First-principles data

a V_O–2H complex near the SiO2/4H-SiC(11-20) interface (0.6 Å into the amorphous SiO2 from interface 1) was studied in TASK (remark: one site in one model; the passivant doesn't stay bonded at the defect; the defect moves or rebonds away from this site; the same calculation in HSE06 missed its lab check), where its thermodynamic charge-state transition energy (+1/0) measured from the valence band top of 4H-SiC equals 0.89 eV.